cobalt monosilicide (CoSi) (P2$_{1}$3, #198), diffusion of interstitial F, highest-energy TS for 3D migration, F coordination: 2 Si + 2 Co; r2SCAN; F Bader charge -1.01 e; F Bader volume 7.8 Å³
gallium(III) nitride (GaN), Ga vacancy (V$_{\mathrm{Ga}}$), charge -2, spin 1/2, about Cs symmetry, nucleus: N with 4 Ga at 1.94 to 1.96 Å, 2.97 Å from the atom with the most spin, mean of 2 alike; HSE06; ¹⁴N isotropic hyperfine coupling constant 4.97 MHz; ¹⁴N dipolar HFCC A$_{dip}$ (A∥ = A$_{iso}$ + 2A_dip) 2.00 MHz; ¹⁴N NQCC -0.05 MHz; Voronoi spin population of the atom 0.035 electrons; net s-electron spin within the atom's projector augmented-wave sphere 0.002 electrons; p contribution to the site's PAW-sphere spin magnetisation 0.025 electrons
TiN(111), with a full layer of NH in the places of the next N, band of the bend of NH bonded to three Ti (the highest in wavenumber of 3 such; 3 modes per cell), 0.9 nm² surface cell; r2SCAN+rVV10 (remark: such values missed their lab check in r2SCAN+rVV10; an idealized termination); intensity-weighted band center in the harmonic approximation 692 1/cm; harmonic wavenumber after deuteration (H → D) 584 1/cm
an isolated pair of neutral Mg and Ca atoms, lowest electronic state found, head-on collision, by centre-of-mass energy; scalar-relativistic MP2 (remark: not checked against measurements); internuclear separation at closest approach for E = 30 eV 1.261 Å; internuclear separation at closest approach for E = 100 eV 0.915 Å; internuclear separation at closest approach for E = 300 eV 0.629 Å; internuclear separation at closest approach for E = 1000 eV 0.4178 Å; internuclear separation at closest approach for E = 3000 eV 0.2555 Å
Hf(NEtMe)4 adsorbed on amorphous Al2O3 with 7.2 OH per nm², 0.45 intact molecules per nm²; rev-vdW-DF2//r2SCAN+rVV10 (remark: not checked against measurements; one small patch, and a learned potential made the glass; the surface is metastable, as it has a lower form; at best metastable, as a reacted form is lower in r2SCAN+rVV10); E$_{ads}$ (negative for stable adsorption) -1.59 eV
scission of the Si-N bond of Si(NH$_{2}$)$_{2}$(OH)-NH$_{2}$ (a Si3N4 model cluster) by OH⁻ in aqueous solution, explicit solvation by 3 further H2O, 1 mol dm⁻³ etchant, by an associative mechanism; ωB97M-V/SMD//B3LYP-D4 (remark: this method missed its lab check; ωB97M-V's Si-N barriers are far below those from measured etch rates); gas-phase electronic energy term in the Gibbs free energy barrier ΔG‡ at 25 °C -48.4 kJ mol⁻¹; continuum solvation contribution to the Gibbs energy of activation at 25 °C 35.3 kJ mol⁻¹; ΔZPE‡ at 25 °C 18.9 kJ mol⁻¹; ΔH$_{therm}$ contribution to ΔG‡(25 °C) -5.8 kJ mol⁻¹; contribution of the entropy of activation to ΔG‡ at 25 °C (−TΔS‡) 64.1 kJ mol⁻¹
Pt (111), bare, reaction Ru(tmm)(CO)3 → Ru(tmm)(CO)2* + CO* (Ru(tmm)(CO)3 = tricarbonyl(trimethylenemethane)ruthenium), 1.07 nm² surface unit cell, gas-phase pressure of 10 Pa; transition-state theory on r2SCAN+rVV10 (remark: this method missed its lab check on sticking probabilities; its electronic state is in doubt; the adsorbed molecule has a nearly broken bond); log10 of the prefactor of the reaction from the adsorbed state in s⁻¹ at 250 °C 13.4; log10 of the surface reaction rate constant relative to the adsorbed state, k in s⁻¹, T = 250 °C 10.9
gaseous Sn(allyl)2, name: bis(allyl)tin; ωB97M-V//ωB97X-D3(BJ) (remark: not checked against measurements); vertical ionization energy 7.69 eV; adiabatic IP (cation undergoes rearrangement) 7.17 eV; adiabatic EA with rearrangement of the anion 0.71 eV; E(neutral) − E(anion) at the rearranged anion geometry 1.20 eV
clean anatase TiO$_{2}$(101) surface, ordered monolayer of the phosphonic acid C4H11O3P (R-PO(OH)2 → RPO3H* + H*, R = butyl, H* on a surface anion), molecules packed at 2.58 per nm², 1 to a cell; optB88-vdW on rev-vdW-DF2 geometries (remark: this kind of calculation missed its lab check; such changes were mostly too negative); WF shift vs. uncoated substrate (flat-band vacuum-level step) -1.33 eV
reaction IrH(PF3)4(g) + 5/2 (CH3)2NNH2(g) → Ir(s) + 2 HN(CH3)2(g) + 4 PF3(g) + HCN(g) + 2 NH3(g); r2SCAN+rVV10//rev-vdW-DF2 (remark: this method missed its lab check, putting depositions too far uphill); E$_{elec}$(products) − E$_{elec}$(reactants) 1.48 eV; reaction Gibbs energy at 200 °C with all gaseous species at partial pressures of 1 bar -3.09 eV; reaction Gibbs energy at 300 °C with all gaseous species at partial pressures of 1 bar -3.97 eV; reaction Gibbs energy at 400 °C with all gaseous species at partial pressures of 1 bar -4.84 eV
a-InGaZnO$_{4}$, O atom (bonded to 3 Ga; 2.64 Å from the defect) at an O vacancy (charge +2; the missing O was bonded to 1 In, 2 Ga and 1 Zn; nearest metals Ga at 2.3 Å, In at 2.4 Å, Ga at 2.5 Å, Ga at 2.8 Å and Zn at 2.9 Å); r2SCAN (remark: such values missed their lab check; a learned potential made the glass); electric quadrupole coupling constant C_Q of the O-17 nucleus 5.86 MHz; quadrupolar asymmetry 0.19
a shorted capacitor of monoclinic (P21/c) Hf0.5Zr0.5O2 (001) between Ru(0001) electrodes, 8 cation planes thick, ordered alloy, clamped to the polar phase's lattice, twofold axis a along the polar phase's long axis, hcp Ru strained to fit the film, abrupt single-domain model; r2SCAN+rVV10 (remark: the same calculation in HSE06 missed its lab check; the electrode is strained by up to 5.9%); mean of the top- and bottom-electrode barrier heights for electrons 1.26 eV; (Φ$_{p}$,top + Φ$_{p}$,bottom)/2 3.08 eV
bare Mo(110), ordered monolayer of the carboxylic acid C7H6O2 (R-COOH → RCOO* + ½ H2, R = phenyl), 4.09 molecules per nm², 2 per cell; optB88-vdW on rev-vdW-DF2 geometries (remark: not checked against measurements; noisy by about 0.05 eV); WF of the uncoated surface 4.85 eV
Si$_{0.5}$Ge$_{0.5}$(100)(2×1) with one Cl per dimer atom, etch step (*Si)2GeCl2 + HCl(g) → (*Si)GeCl3 + *SiH (HCl breaking the Ge-Si back bond; once the site has reacted with 1 Cl2), bonded neighbors of one Ge in the initial state: Cl (2.14 Å), Cl (2.24 Å), Si (2.37 Å), Si (2.46 Å), lateral cell area 1.22 nm²; HSE06-D3(BJ)//r2SCAN+rVV10 with a ωB97M-V cluster correction (remark: not checked against measurements; includes the strain of a crowded layer; one random arrangement of the alloy); adsorption energy of the reactant in the initial state, negative when bound -0.18 eV; reaction energy referenced to the separated reactants -0.88 eV
H-transfer step from adsorbed CH$_{3}$NH$_{2}$ to the Rh(111) surface, CH$_{3}$NH$_{2}$* → CH$_{3}$NH* + H*; r2SCAN+rVV10//rev-vdW-DF2 (remark: not checked against measurements; the slab's lower magnetic state isn't used); ΔE$_{rxn}$ (species adsorbed separately) 0.03 eV
wurtzite AlN co-doped with In (12.5% of cation sites) and Gd (12.5% of cation sites), cell and ions relaxed to zero stress, one Al$_{36}$In$_{6}$Gd$_{6}$N$_{48}$ SQS cell, single ferroelectric domain; r2SCAN+rVV10 (remark: this method missed its lab check); piezoelectric modulus d$_{33}$ 8.1 pm/V; piezoelectric modulus d$_{31}$ -3.6 pm/V; piezoelectric modulus d$_{15}$ -4.7 pm/V; d$_{33,f}$ with in-plane substrate clamping, along c 5.35 pm/V
bare (0001)-oriented ruthenium surface, surface Ru atom (bonded to 9 Ru, and to O of the adsorbate; level with the adsorbate-free surface's top heavy atom) beside intact adsorbed MeOH, adsorbate coverage of 0.99 per nm²; r2SCAN on r2SCAN+rVV10 geometries; Bader effective charge of ruthenium in the ground state 0.11 e; final-state Bader charge of Ru, including the core-hole charge -0.17 e
*SiBrI → *SiI + *Br on C54-TiSi$_{2}$(111) (Si-terminated); harmonic transition-state theory on rev-vdW-DF2 (remark: this method missed its lab check on barriers; the saddle has no imaginary mode on a rigid slab); 200 °C forward rate constant, log10(k/s⁻¹) 8.1; 300 °C forward rate constant, log10(k/s⁻¹) 8.8; 400 °C forward rate constant, log10(k/s⁻¹) 9.4; base-10 logarithm of the per-site reverse rate constant in s⁻¹ at 300 °C and unit coverages 8.6
ScAl (Pm$\bar{3}$m, #221), H at a vacancy trap on the Sc sublattice, H coordination: 2 Al + 3 Sc, incl. E$_{f}$ of the Sc vacancy, μ_H from H$_{2}$(g), μ_Sc from elemental Sc; RPBE on rescaled r2SCAN geometries (remark: not checked against measurements); E$_{sol}$ (no ZPE) 1.37 eV; solution energy E$_{sol}$ with r²SCAN ZPE 1.40 eV
bare (111)-oriented copper surface, O atom (in NO; bonded to N) of reacted FNO (split into F (on Cu) and NO (on Cu)), adsorbate coverage of 1.14 per nm²; PBEsol ΔSCF on r2SCAN+rVV10 geometries (remark: not checked against measurements; other products may be lower); O 1s binding energy shift relative to O bonded to N in gas-phase FNO (work function of the adsorbate-free surface added) -8.02 eV
Br–H bond cleavage in adsorbed HBr, leaving Br* and H*, on NbSi$_{2}$(10$\bar{1}$2) with Si termination; optB88-vdW//rev-vdW-DF2 (remark: not checked against measurements); ΔE$_{rxn}$ (species adsorbed separately) -1.72 eV
rhombohedral elemental phosphorus, at the r2SCAN equilibrium geometry; HSE06 (remark: without dispersion, so weakly bound layers or chains may lie too far apart); mean Fermi velocity v$_{F}$ 8.15 ×10⁵ m/s
aqueous cleavage of the Si-O bond of SiH-O at a corner of the cage Si4O6, whose other corners bear H (a cluster model of hydrogen silsesquioxane) by HF with H3O⁺, with 3 extra water molecules treated explicitly, 1 mol L⁻¹ preassembled etchant, via an associative pathway; LC-ωPBE-D3(BJ)/SMD//B3LYP-D4 (remark: this method missed its lab check; in ωB97M-V/SMD it lies below a neighboring minimum, so is no barrier from that side); ΔG(TS2, Si–O cleavage + 2 H transfers) vs. separated reactants at 25 °C 33.6 kJ mol⁻¹
dissociative electron ionisation of an isolated CoF$_{2}$(NH$_{2}$) molecule into CoF$_{2}$⁺, neutral NH$_{2}$ and 2 outgoing electrons; ωB97M-V//ωB97X-D3(BJ) (remark: not checked against measurements); minimum energy thermochemically required for the reaction at 0 K 12.76 eV
NiSi(010) (clean surface, Pnma indexing, b = shortest axis), C atom (in CH3Ga; bonded to 3 H and Ga) of reacted GaMe3 (split into CH3Ga (on Ni and Si) and 2 × CH3 (on Si)), adsorbate coverage of 0.89 per nm²; RPBE ΔSCF on r2SCAN+rVV10 geometries (remark: not checked against measurements; the thin slab distorts; the surface is metastable, as it has a lower form; other products may be lower); C 1s core-level shift (CLS) referenced to C with 3 H and one Ga as bonded neighbors in the free TMGa molecule, corrected by adding the work function of the adsorbate-free surface -1.42 eV
aluminium arsenide (AlAs) (F$\bar{4}$3m, #216), pure shear stress on the (111) plane in the [1$\bar{1}$0] direction; RPBE; true shear stress at a shear strain of 1.4% 0.46 GPa; true shear stress at a shear strain of 3.5% 1.13 GPa; true shear stress at a shear strain of 7% 2.23 GPa; true shear stress at a shear strain of 10.5% 3.24 GPa; true shear stress at a shear strain of 14% 4.13 GPa; true shear stress at a shear strain of 17.5% 4.90 GPa
pristine RuAl (110) facet, surface Ru atom (bonded to H, 6 Al and 4 Ru; level with the adsorbate-free surface's top heavy atom; one of 2 alike) beside reacted SiH3(NMe2) (split into C2H7NSi (on Al and Ru) and 2 × H (on Ru)), adsorbate coverage of 1.00 per nm²; RPBE ΔSCF on r2SCAN+rVV10 geometries (remark: its lab check passed, but had no case like this; other products may be lower); binding energy offset of the ruthenium 3d5/2 photoemission peak from the substrate's own peak -0.03 eV
Si dangling bond bonded to two C atoms and one N atom near the interface between nitrided SiO2 and 4H-SiC(11-20), 0.6 Å into the 4H-SiC from interface 1, total charge 0, reaction: Si-H → H in one of that atom's back bonds; RPBE (remark: one path at one site in one model; the bonds that change differ from those named; the same calculation in HSE06 missed its lab check); forward activation energy 3.04 eV; E$_{a}$,rev 0.51 eV; ΔE$_{rxn}$ 2.53 eV
pseudomorphic Si$_{0.75}$Ge$_{0.25}$(001)-2×1 on the Si lattice (−1.0% strain), with co-adsorbed H on sites surrounding the reaction site, reaction SiH2Cl2(g) → SiH2Cl* + Cl* (dissociative adsorption) at the two atoms of one dimer (bare Ge and bare Ge), 2.36 nm² supercell; r2SCAN+rVV10 (remark: one random arrangement of the alloy); zero-point correction to E$_{a}$ from the adsorbed state -0.02 eV; zero-point vibrational energy (ZPVE) correction to the TS energy, relative to the separated reactants -0.01 eV; zero-point energy correction to the adsorption energy before reaction 0.01 eV; zero-point correction to ΔE$_{rxn}$, from the separated reactants to the product 0.01 eV
organosilicate glass (SiCOH) with CH2 as a quarter of its bridges (modelled as Si32C16O48H32), one CH4 molecule, at one cell's lowest site, centred 2.69 Å from the nearest atom of the undisturbed glass, closest contact H to H 2.36 Å; r2SCAN+rVV10 (remark: not checked against measurements; the glass is a bond-switching model); insertion energy (from the gas phase, negative when bound) -0.35 eV; E$_{sol}$(with ZPE) − E$_{sol}$(without ZPE) 0.04 eV
dissociative ionization of gaseous SbClBr$_{2}$ into SbClBr + Br⁺ + 2 e⁻ by electron impact; PBE0-D3(BJ)//ωB97X-D3(BJ) (remark: not checked against measurements); minimum energy thermochemically required for the reaction at 0 K 14.55 eV
OSG network (SiCOH) of composition Si$_{22}$C$_{22}$O$_{33}$H$_{66}$ with as many CH3 groups as silicon atoms, reaction Si-CH3 + HF → Si-F + CH4 of one molecule with one Si-CH3 bond, unreacted molecule next to one representative bond, d(Si–C) = 1.84 Å, attacked Si bound to 3 O + 1 C, leaving C to 3 H + 1 Si, angles to the bond at C = 110°, 111°, 113°; r2SCAN+rVV10 (remark: the glass is a bond-switching model); Si(attacked)–C(leaving) distance 1.84 Å; interatomic distance from the attacked Si center to the F of the reacting molecule 3.53 Å; distance d(F–H) between the molecule's F and the H being transferred 0.96 Å; d(C_leaving–H_transferred) 2.92 Å